DFT results

GaAs [F-43m], in tension along [110], other stresses relaxed / r²SCAN / energy relative to the unstrained structure at 15% tensile strain 140.8 meV/atom / energy relative to the unstrained structure at 17.5% tensile strain 180.8 meV/atom / energy relative to the unstrained structure at 20% tensile strain 222.8 meV/atom / energy relative to the unstrained structure at 22.5% tensile strain 265.8 meV/atom / energy relative to the unstrained structure at 25% tensile strain 308.2 meV/atom / energy relative to the unstrained structure at 27.5% tensile strain 350.1 meV/atom